vdW-DF-cx gives In on the Ir site in IrO₄Ti (space group Cmmm) (substitution level 1/4) a DOS within ~0.4 eV of EF of 0.356 states/eV per atom.

SCAN gives C on the Si site (next to 2 Ni, 4 Pd and 4 Si) in NiPdSi₂ (space group Pmm2) (dopant: C, 6.25%) a DOS within ~0.4 eV of EF of 0.278 states/eV per atom.